Calculated properties

Compound; Case; Functional; Remark; Result
amorphous 1:4:1 indium-gallium-zinc oxide; "O atom (bonded to 2 Ga and 1 Zn; 3.37 Å from the defect) at interstitial H (charge +1; as a hydroxyl; nearest metals Ga at 2.4 Å, Zn at 2.5 Å, In at 2.6 Å, In at 2.8 Å and Zn at 3.4 Å)"; r2SCAN; "such values missed their lab check; a learned potential made the glass"; "quadrupole coupling C_Q of ¹⁷O 5.79 MHz; field-gradient asymmetry η 0.60"
amorphous In-Zn mixed oxide with a molar In-to-Zn ratio of 1:3; "O atom (neighbours Zn at 1.91 Å (which has 3 O), Zn at 1.97 Å (4 O), Zn at 2.02 Å (4 O), Zn at 2.03 Å (4 O); 2.91 Å from the defect) at an O vacancy holding one H (charge +1; as H on metal; the missing O was bonded to 1 In and 3 Zn; nearest metals Zn at 1.8 Å, Zn at 2.0 Å, In at 2.4 Å, Zn at 2.5 Å and Zn at 3.0 Å)"; LAK on r2SCAN geometries; "such values missed their lab check; a learned potential made the glass"; "quadrupole coupling C_Q of ¹⁷O -1.91 MHz; field-gradient asymmetry η 0.86"
amorphous In-Ga oxide (In:Ga = 1:5); O atom (bonded to 3 Ga at 1.93 to 1.99 Å), defect-free, quenched sample 8; HSE06 on r2SCAN geometries; "such values missed their lab check; a learned potential made the glass"; quadrupole coupling C_Q of ¹⁷O 4.32 MHz
amorphous 2:3:1 indium-gallium-zinc oxide; "O atom (bonded to 3 In and 1 Ga; 2.66 Å from the defect) at an O vacancy with one H 4.2 Å away (charge -1; as H on metal; the missing O was bonded to 2 In and 2 Ga; the metals nearest to the vacant site are In at 1.6 Å, Zn at 1.8 Å, Ga at 1.9 Å, Ga at 3.1 Å and Ga at 3.6 Å)"; HSE06 on r2SCAN geometries; "such values missed their lab check; a learned potential made the glass; it may ionize in a larger cell; metals trap two of the electrons, and in HSE06 such forms are almost never as stable as charge +1"; quadrupole coupling C_Q of ¹⁷O -1.51 MHz
amorphous 3:2:1 indium-gallium-zinc oxide; "O atom (bonded to 1 In and 2 Ga; 3.05 Å from the defect) at an O vacancy (charge +2; the missing O was bonded to 2 In, 1 Ga and 1 Zn; nearest metals In at 2.5 Å, Zn at 2.5 Å, In at 2.6 Å, Ga at 3.1 Å and Ga at 3.1 Å)"; LAK on r2SCAN geometries; "such values missed their lab check; a learned potential made the glass"; quadrupole coupling C_Q of ¹⁷O 4.83 MHz
amorphous Ga-Zn oxide (Ga:Zn = 5:1); "O atom (bonded to 2 Ga and 1 Zn; 3.78 Å from the defect) at an O vacancy (charge +2; the missing O was bonded to 3 Ga; nearest metals Ga at 2.0 Å, Ga at 2.1 Å, Ga at 2.7 Å, Ga at 2.9 Å and Ga at 3.3 Å)"; HSE06 on r2SCAN geometries; "such values missed their lab check; a learned potential made the glass; includes a lasting rearrangement of the glass"; quadrupole coupling C_Q of ¹⁷O 5.84 MHz
amorphous Ga-Zn mixed oxide with a molar Ga-to-Zn ratio of 1:2; "O atom (bonded to 1 Ga and 3 Zn; 3.82 Å from the defect) at interstitial H (charge -1; as a hydroxyl; nearest metals Zn at 2.2 Å, Zn at 2.4 Å, Zn at 2.5 Å, Zn at 2.6 Å and Zn at 2.7 Å)"; r2SCAN; "such values missed their lab check; a learned potential made the glass; metals trap two of the electrons, and in HSE06 such forms are almost never as stable as charge +1; includes a lasting rearrangement of the glass; the sign means little, as η is near 1"; "quadrupole coupling C_Q of ¹⁷O 3.07 MHz; field-gradient asymmetry η 0.92"
amorphous Ga-Zn oxide (Ga:Zn = 1:5); "O atom (bonded to 1 Ga and 3 Zn; 2.43 Å from the defect) at an O vacancy holding one H (charge -1; as H on metal; the missing O was bonded to 1 Ga and 3 Zn; nearest metals Ga at 1.6 Å, Zn at 1.7 Å, Zn at 2.1 Å, Zn at 2.2 Å and Zn at 3.0 Å)"; HSE06 on r2SCAN geometries; "such values missed their lab check; a learned potential made the glass; it may ionize in a larger cell; metals trap two of the electrons, and in HSE06 such forms are almost never as stable as charge +1"; quadrupole coupling C_Q of ¹⁷O -3.41 MHz
amorphous In-Zn mixed oxide with a molar In-to-Zn ratio of 2:1; "O atom (bonded to 3 In and 1 Zn; 2.81 Å from the defect) at interstitial H (charge -1; as a hydroxyl; nearest metals Zn at 2.5 Å, In at 2.5 Å, Zn at 2.5 Å, In at 2.9 Å and Zn at 3.1 Å)"; LAK on r2SCAN geometries; "such values missed their lab check; a learned potential made the glass; it may ionize in a larger cell; metals trap two of the electrons, and in HSE06 such forms are almost never as stable as charge +1"; quadrupole coupling C_Q of ¹⁷O 3.08 MHz
amorphous 2:1:1 indium-gallium-zinc oxide; "O atom (bonded to 4 In; 3.32 Å from the defect) at two interstitial H from a split H2 (charge 0; as one H on metal and a hydroxyl; the metals nearest to either H are In at 1.7 Å, Zn at 2.5 Å, Ga at 2.6 Å, In at 2.6 Å and Ga at 3.0 Å)"; r2SCAN; "such values missed their lab check; a learned potential made the glass; the structure isn't a minimum in HSE06"; "quadrupole coupling C_Q of ¹⁷O 1.99 MHz; field-gradient asymmetry η 0.65"
amorphous In-Ga-Zn oxide (In:Ga:Zn = 2:1:3); O atom (bonded to 2 In and 1 Zn at 1.97 to 2.18 Å), defect-free, quenched sample 5; r2SCAN; "such values missed their lab check; a learned potential made the glass"; "quadrupole coupling C_Q of ¹⁷O 3.37 MHz; field-gradient asymmetry η 0.61"
amorphous 1:2:1 indium-gallium-zinc oxide; "O atom (bonded to 1 In and 2 Ga; 3.32 Å from the defect) at an O vacancy (charge +2; the missing O was bonded to 1 In, 2 Ga and 1 Zn; nearest metals In at 2.2 Å, Ga at 2.3 Å, Ga at 2.3 Å, Zn at 2.4 Å and Ga at 3.2 Å)"; r2SCAN; "such values missed their lab check; a learned potential made the glass; includes a lasting rearrangement of the glass; the sign means little, as η is near 1"; "quadrupole coupling C_Q of ¹⁷O 3.81 MHz; field-gradient asymmetry η 0.91"
amorphous Ga-Zn mixed oxide with a molar Ga-to-Zn ratio of 2:1; "O atom (bonded to 2 Ga and 2 Zn; 3.29 Å from the defect) at an O vacancy holding two H (charge +2; as one H on metal and a hydroxyl; the missing O was bonded to 2 Ga and 2 Zn; nearest metals Ga at 1.7 Å, Ga at 2.3 Å, Zn at 2.4 Å, Zn at 2.5 Å and Ga at 3.5 Å)"; LAK on r2SCAN geometries; "such values missed their lab check; a learned potential made the glass"; quadrupole coupling C_Q of ¹⁷O -2.31 MHz
amorphous In-Ga oxide (In:Ga = 1:1); "O atom (bonded to 1 In and 3 Ga; to 1 In and 2 Ga without the defect; 2.99 Å from the defect) at an O vacancy holding two H (charge 0; as two H on metals; the missing O was bonded to 2 In and 1 Ga; nearest metals Ga at 1.7 Å, In at 2.2 Å, In at 2.2 Å, In at 3.6 Å and Ga at 3.7 Å)"; LAK on r2SCAN geometries; "such values missed their lab check; a learned potential made the glass"; quadrupole coupling C_Q of ¹⁷O -2.44 MHz
amorphous 2:1:2 indium-gallium-zinc oxide; "O atom (bonded to 2 In and 1 Ga; 3.26 Å from the defect) at interstitial H (charge -1; as a hydroxyl; nearest metals In at 2.6 Å, In at 2.7 Å, Ga at 2.7 Å, In at 2.8 Å and In at 3.0 Å)"; HSE06 on r2SCAN geometries; "such values missed their lab check; a learned potential made the glass; it may ionize in a larger cell; metals trap two of the electrons, and in HSE06 such forms are almost never as stable as charge +1; includes a lasting rearrangement of the glass"; quadrupole coupling C_Q of ¹⁷O 4.76 MHz
amorphous 1:1:4 indium-gallium-zinc oxide; "O atom (bonded to 1 In and 3 Zn; 3.97 Å from the defect) at an O vacancy with one H 3.8 Å away (charge -1; as H on metal; the missing O was bonded to 1 In, 1 Ga and 2 Zn; the metals nearest to the vacant site are Zn at 1.6 Å, In at 1.6 Å, Zn at 2.1 Å, Zn at 2.4 Å and Ga at 2.9 Å)"; HSE06 on r2SCAN geometries; "such values missed their lab check; a learned potential made the glass; it may ionize in a larger cell; metals trap two of the electrons, and in HSE06 such forms are almost never as stable as charge +1"; quadrupole coupling C_Q of ¹⁷O 1.95 MHz
amorphous In-Zn mixed oxide with a molar In-to-Zn ratio of 5:1; "O atom (bonded to 4 In; 3.18 Å from the defect) at an O vacancy (charge +2; the missing O was bonded to 4 In; nearest metals In at 2.2 Å, In at 2.2 Å, In at 2.4 Å, In at 2.4 Å and In at 3.0 Å)"; r2SCAN; "such values missed their lab check; a learned potential made the glass"; "quadrupole coupling C_Q of ¹⁷O 2.86 MHz; field-gradient asymmetry η 0.84"
amorphous 1:3:6 indium-gallium-zinc oxide; O atom (bonded to 4 Zn at 1.87 to 2.03 Å), quenched, defect-free, sample ID 5; HSE06 on r2SCAN geometries; "such values missed their lab check; a learned potential made the glass"; quadrupole coupling C_Q of ¹⁷O -2.41 MHz
In2O3 in the amorphous phase; "O atom (bonded to 4 In; 3.01 Å from the defect) (the lower in coupling of 2 such) at an O vacancy holding one H (charge +1; as H on metal; the missing O was bonded to 4 In; nearest metals In at 2.3 Å, In at 2.4 Å, In at 2.5 Å, In at 2.5 Å and In at 3.0 Å)"; HSE06 on r2SCAN geometries; "such values missed their lab check; a learned potential made the glass; the sign means little, as η is near 1"; quadrupole coupling C_Q of ¹⁷O -0.67 MHz
amorphous Ga-Zn mixed oxide with a molar Ga-to-Zn ratio of 1:1; O atom (bonded to 3 Ga at 1.87 to 1.94 Å), quenched, defect-free, sample ID 4; r2SCAN; "such values missed their lab check; a learned potential made the glass"; "quadrupole coupling C_Q of ¹⁷O 5.28 MHz; field-gradient asymmetry η 0.25"
amorphous 10:1:1 indium-gallium-zinc oxide; "O atom (bonded to 2 In and 1 Ga; 2.74 Å from the defect) at an O vacancy with one H 2.1 Å away (charge -1; as H on metal; the missing O was bonded to 3 In and 1 Zn; the metals nearest to the vacant site are In at 1.6 Å, In at 1.8 Å, Zn at 2.4 Å, In at 2.8 Å and In at 3.5 Å)"; r2SCAN; "such values missed their lab check; a learned potential made the glass; it may ionize in a larger cell; metals trap two of the electrons, and in HSE06 such forms are almost never as stable as charge +1"; "quadrupole coupling C_Q of ¹⁷O 3.70 MHz; field-gradient asymmetry η 0.89"
Ga2O3 in the amorphous phase; "O atom (bonded to 3 Ga; 2.46 Å from the defect) at an O vacancy holding one H (charge +1; as H on metal; the missing O was bonded to 3 Ga; nearest metals Ga at 1.8 Å, Ga at 2.1 Å, Ga at 2.4 Å, Ga at 3.2 Å and Ga at 3.5 Å)"; HSE06 on r2SCAN geometries; "such values missed their lab check; a learned potential made the glass"; quadrupole coupling C_Q of ¹⁷O 6.04 MHz
amorphous InGaZnO4 generated with a cooling rate of 3 K/ps; "O atom (bonded to 1 In, 1 Ga and 1 Zn; 2.93 Å from the defect) at an O vacancy holding one H (charge -1; as H on metal; the missing O was bonded to 2 In and 1 Zn; nearest metals In at 1.8 Å, In at 1.9 Å, Zn at 2.2 Å, Ga at 3.3 Å and Zn at 3.5 Å)"; HSE06 on r2SCAN geometries; "such values missed their lab check; a learned potential made the glass; it may ionize in a larger cell; metals trap two of the electrons, and in HSE06 such forms are almost never as stable as charge +1"; quadrupole coupling C_Q of ¹⁷O 5.87 MHz
amorphous In-Zn mixed oxide with a molar In-to-Zn ratio of 1:2; "O atom (bonded to 1 In and 3 Zn; 2.74 Å from the defect) at interstitial H (charge -1; as H on metal; nearest metals Zn at 1.6 Å, Zn at 1.9 Å, In at 2.2 Å, Zn at 3.0 Å and In at 3.4 Å)"; HSE06 on r2SCAN geometries; "such values missed their lab check; a learned potential made the glass; usually not the lowest form at this charge"; quadrupole coupling C_Q of ¹⁷O 3.36 MHz
amorphous In-Zn mixed oxide with a molar In-to-Zn ratio of 1:1; "O atom (bonded to 3 In; 1.62 Å from the defect) at interstitial H (charge -1; as a hydroxyl; nearest metals In at 2.5 Å, In at 2.7 Å, In at 2.8 Å, In at 2.8 Å and In at 3.1 Å)"; HSE06 on r2SCAN geometries; "such values missed their lab check; a learned potential made the glass; it may ionize in a larger cell; metals trap two of the electrons, and in HSE06 such forms are almost never as stable as charge +1"; quadrupole coupling C_Q of ¹⁷O 3.76 MHz
amorphous In-Ga oxide (In:Ga = 1:2); "O atom (bonded to 4 Ga; 3.39 Å from the defect) at an O vacancy (charge 0; the missing O was bonded to 2 In and 1 Ga; nearest metals Ga at 1.6 Å, In at 1.7 Å, In at 2.7 Å, In at 2.9 Å and Ga at 3.4 Å)"; HSE06 on r2SCAN geometries; "such values missed their lab check; a learned potential made the glass"; quadrupole coupling C_Q of ¹⁷O 2.30 MHz
amorphous In-Ga mixed oxide with a molar In-to-Ga ratio of 2:1; O atom (bonded to 2 In and 1 Ga at 1.83 to 2.14 Å), quenched, defect-free, sample ID 4; r2SCAN; "such values missed their lab check; a learned potential made the glass"; "quadrupole coupling C_Q of ¹⁷O 5.51 MHz; field-gradient asymmetry η 0.66"
amorphous In-Ga mixed oxide with a molar In-to-Ga ratio of 3:1; "O atom (bonded to 3 In and 1 Ga; 3.88 Å from the defect) at interstitial H (charge -1; as a hydroxyl; nearest metals Ga at 2.7 Å, Ga at 2.7 Å, In at 2.8 Å, In at 2.8 Å and Ga at 3.2 Å)"; r2SCAN; "such values missed their lab check; a learned potential made the glass; metals trap two of the electrons, and in HSE06 such forms are almost never as stable as charge +1; includes a lasting rearrangement of the glass"; "quadrupole coupling C_Q of ¹⁷O 2.47 MHz; field-gradient asymmetry η 0.45"
amorphous In-Zn oxide (In:Zn = 1:5); "O atom (bonded to 2 In and 2 Zn; 3.25 Å from the defect) at an O vacancy with one H 2.2 Å away (charge -1; as H on metal; the missing O was bonded to 4 Zn; the metals nearest to the vacant site are Zn at 1.6 Å, Zn at 1.6 Å, Zn at 1.9 Å, Zn at 2.3 Å and Zn at 3.4 Å)"; LAK on r2SCAN geometries; "such values missed their lab check; a learned potential made the glass; it may ionize in a larger cell; metals trap two of the electrons, and in HSE06 such forms are almost never as stable as charge +1"; quadrupole coupling C_Q of ¹⁷O 2.65 MHz
amorphous 5:1:6 indium-gallium-zinc oxide; "O atom (bonded to 1 In, 1 Ga and 2 Zn; 3.38 Å from the defect) at an O vacancy holding one H (charge -1; as H on metal; the missing O was bonded to 4 Zn; nearest metals Zn at 1.8 Å, Zn at 1.9 Å, Zn at 2.1 Å, Zn at 2.1 Å and Ga at 3.5 Å)"; LAK on r2SCAN geometries; "such values missed their lab check; a learned potential made the glass; it may ionize in a larger cell; metals trap two of the electrons, and in HSE06 such forms are almost never as stable as charge +1"; quadrupole coupling C_Q of ¹⁷O -1.38 MHz
amorphous 3:1:1 indium-gallium-zinc oxide; "O atom (bonded to 2 In and 1 Ga; to 3 In and 1 Ga without the defect; 2.31 Å from the defect) at an O vacancy (charge +2; the missing O was bonded to 2 In and 1 Ga; nearest metals Ga at 2.1 Å, In at 2.2 Å, In at 2.3 Å, In at 3.2 Å and Zn at 3.3 Å)"; LAK on r2SCAN geometries; "such values missed their lab check; a learned potential made the glass; includes a lasting rearrangement of the glass"; quadrupole coupling C_Q of ¹⁷O 4.44 MHz